DFT results

With r²SCAN+SOC, we obtain for the (100) surface plane of yttrium iridium silicide (YIrSi<sub>3</sub>) in I4mm (4.2-Å-thick slab) a near-Fermi-level density of states (DOS, window half-width ≈ 0.2 eV) of 0.539 states/eV per atom. Calculations on the neutral niobium vacancy (site 1 of 3) in lithium niobium oxide (LiNb<sub>4</sub>O<sub>6</sub>) in Pmmm (33-atom supercell, referenced to the pure elements) with PET-OMAD-S (machine-learned potential) yield an energy of formation of 2.62 eV.